Simulation summary

crystal; system; method; remark; isotropic component of the aluminum-27 hyperfine interaction [MHz]; ²⁷Al dipolar hyperfine coupling b (A∥ = a_iso + 2b) [MHz]
alpha-Al2O3; Fe_{i}, charge +1, spin 3/2, about Ci symmetry, nucleus: Al with 6 O at 1.84 to 2.03 Å and 1 Fe at 2.19 Å, 2.19 Å from the atom with the most spin, mean of 2 alike; hybrid DFT (HSE06); the isotropic part lacks core polarization; -22.6; 0.84